Simulation summary

Crystal & Theory & Shortest interfacial contact distance [Å] & Interface dipole [eV] \\
\hline
bcc W(110)/SrCO$_{3}$(001) interface & r²SCAN+rVV10 & 2.07 & 3.22 \\